Task: estimate the r2SCAN result for an O atom (bonded to 1 In, 1 Ga and 1 Zn; to 1 In, 1 Ga and 2 Zn without the defect; 2.49 Å from the defect) at an O vacancy (charge 0; the missing O was bonded to 2 Ga and 1 Zn; nearest metals In at 2.1 Å, Zn at 2.1 Å, Ga at 2.2 Å, Ga at 2.9 Å and In at 3.2 Å) in InGaZnO4 (amorphous) (remark: not checked against measurements; a learned potential made the glass; with the core hole its sign may differ).
Answer: O 1s XPS binding energy shift (initial-state approximation) referenced to the mean of all O sites in the defect-free film 0.05 eV and initial-state chemical shift of the O 1s XPS binding energy from the same atom's defect-free value 0.13 eV